DFT results

Task: estimate the PET-OMat-S (machine-learned potential) result for a (11-20) slab of HfTi2C2N [#156] (7.8 Å film).
Answer: surface formation energy 3.1 J/m2

Task: estimate the PET-OMAD-S (machine-learned potential) result for a (11-20) slab of AgCu3Al2 [#156] (5.5 Å film).
Answer: surface formation energy 1.3 J/m2

Q: What does r2SCAN+D3(BJ) give for a (001) slab of Ti2NbSi6 [#21] (6.6 Å film)?
A: The surface formation energy is 2.5 J/m2.

Q: What does PBEsol give for a (11-20) slab of Ru2CoNi2Al3 [#160] (6.1 Å film)?
A: The surface formation energy is 2.3 J/m2.

Q: What does PET-OMat-S (machine-learned potential) give for a (101) slab of HfTi2Zn3 [#123] (12.0 Å film)?
A: The surface formation energy is 1.7 J/m2.

Task: estimate the LDA result for the (001) surface of MnNi2 [I41/amd] (16.2 Å film) (remark: doubtful: it includes the strain energy of another functional's geometry).
Answer: surface formation energy 2.7 J/m2

Task: estimate the HSEsol result for a (101) slab of BaSr2Sc2O6 [#139] (8.0 Å film) (remark: doubtful: it includes the strain energy of another functional's geometry).
Answer: surface formation energy 0.8 J/m2

Q: What does vdW-DF2 give for a (100) slab of Mg2Cd2ZnS5 [#44] (8.0 Å film) (remark: doubtful: it includes the strain energy of another functional's geometry)?
A: The surface formation energy is 0.5 J/m2.